r2SCAN meta-GGA gives UCN in C2/m a formation energy of -0.93 eV/atom.
r2SCAN meta-GGA gives EuRhC2 in Amm2, no. 38 a formation energy of -0.26 eV/atom.